Computed values

| compound | system | functional | remark | result |
|---|---|---|---|---|
| the reaction (CH3)3CNH2* → CH3C(CH2)(CH3)NH2* + H* on Mo(110) precovered with 1.7 C6H6 per nm² | 1.75 nm² cell | harmonic transition-state theory on r²SCAN+rVV10//rev-vdW-DF2 | the same calculation in rev-vdW-DF2 missed its lab check on clean surfaces' barriers; may be too fast, as any rise to the separated fragments isn't counted | log10 of the forward rate constant in s⁻¹ (200 °C) 7.7; log10 of the forward rate constant in s⁻¹ (300 °C) 8.5; log10 of the forward rate constant in s⁻¹ (400 °C) 9.1 |
| the reaction Ru(EtCp)(dmpd)* + O* → Ru(CH3C(CH)CHC(CH2)CH3)(EtCp)* + OH* on Ru(10-15) precovered with 5.9 O per nm² | 1.69 nm² cell, dmpd: 2,4-dimethylpentadienyl | harmonic transition-state theory on optB88-vdW//rev-vdW-DF2 | the same calculation in rev-vdW-DF2 missed its lab check on clean surfaces' barriers; the layer rearranges into a higher form than its reference, and a lower one may exist; the barrier may be far too high, as the path may not begin at the reactant's lowest pose; the search may have missed a lower arrangement of the layer; may be too fast, as any rise to the separated fragments isn't counted | log10 of the forward rate constant in s⁻¹ (200 °C, per site at unit coverages) -9.4; log10 of the forward rate constant in s⁻¹ (300 °C, per site at unit coverages) -5.6; log10 of the forward rate constant in s⁻¹ (400 °C, per site at unit coverages) -2.8 |